First-principles data

[LDA] InGa3Se3S (P3m1), +2% biaxial strain in the (0001) plane: calculated minimum vertical band gap = 0.235 eV
[PBE0] ZrHfO4 (P-4m2): calculated minimum vertical band gap = 6.845 eV
[RPBE] Pb2Se2VO8Cl (P2_1, monoclinic): calculated minimum vertical band gap = 1.496 eV
[r2SCAN+rVV10] ordered Si0.5Ge0.5 (P-3m1, trigonal): calculated minimum vertical band gap = 0.435 eV
[HSE06@PBE] pyrochlore Y2Ge2O7 (Fd-3m), +2.4% uniaxial strain along [111], other dimensions held: calculated minimum vertical band gap = 4.854 eV
[PBEsol] Sr2AlTaO6 (P4/mmm, tetragonal), +1% uniaxial strain along [100], other dimensions held: calculated minimum vertical band gap = 1.696 eV
[PBE] ordered Sc0.75In0.25N (P-43m, cubic), +1% biaxial strain in the (111) plane: calculated minimum vertical band gap = 2.107 eV
[PBEsol] Ge5SiN8 (I-4): calculated minimum vertical band gap = 2.304 eV
[MS2] ordered Hf0.5Zr0.5S2, nanosheet, +1.5% biaxial strain in its plane: calculated minimum vertical band gap = 1.734 eV
[PBE0@PBE] LiBiO3 (R-3c, rhombohedral): calculated minimum vertical band gap = 2.197 eV; vs lab value: LiBiO3 (Pccn): optical gap = 1.8 eV (diffuse reflectance)
[r2SCAN] fluorite-type SnO2 (Fm-3m), at 3 GPa: calculated minimum vertical band gap = 2.513 eV; vs lab value: SnO2 (P42/mnm) at ambient pressure: band gap = 3.5 eV (approximate)
[HSE06@PBE] A-type Y2O3: calculated minimum vertical band gap = 6.362 eV; vs lab value: Y2O3 (cubic, Ia-3): band gap = 5.6 eV
[HSE06@PBE] Ba3BPO3 (P6_3/mmc, hexagonal), -1% biaxial strain in the (0001) plane: calculated minimum vertical band gap = 2.556 eV
[LDA] HfSnSi2O8 (I-4m2, tetragonal), -1% biaxial strain in the (001) plane: calculated minimum vertical band gap = 2.892 eV
[HSE06@PBE] Ba4Zn2AsPBi2 (Cm, monoclinic): calculated minimum vertical band gap = 0.869 eV
[rVV10] SnGeSi4N8 (Pm, monoclinic): calculated minimum vertical band gap = 2.723 eV
[HSE06@PBE] ordered Ge0.8125Si0.1875 (Cm, monoclinic), -0.5% uniaxial strain along [010]: calculated minimum vertical band gap = 0.737 eV
[HSE06@PBE] WMoO6 (P4mm), +2% biaxial strain in the (001) plane, other dimensions held: calculated minimum vertical band gap = 1.771 eV
[PBE+U] Pb3HfTi2O9 (Cmmm): calculated minimum vertical band gap = 2.547 eV
[MS2] In2Ga3AlN6 (Cm, monoclinic): calculated minimum vertical band gap = 0.987 eV
[PBE] BaSrHf2O6 (P4/mmm, tetragonal), +2% uniaxial strain along [010]: calculated minimum vertical band gap = 3.775 eV
[HSEsol] Na6PBi (P-6m2, hexagonal): calculated minimum vertical band gap = 0.331 eV
[SCAN] Mg2ZnO3 (P-3m1, trigonal), -0.5% biaxial strain in the (11-20) plane: calculated minimum vertical band gap = 3.918 eV
[PBE] CdZn2Te3 (P3m1, trigonal): calculated minimum vertical band gap = 0.714 eV